YOF (Fddd) by r2SCAN -> density of states effective mass for electrons 0.57 m0, effective density of states in the conduction band at room temperature 1.1e+19 per cm³, CB1–CB2 separation 0.75 eV, m_h* 2.2 m0, m*_DOS,h 4.5 m0, effective density of states at the valence band edge at room temperature 2.4e+20 per cm³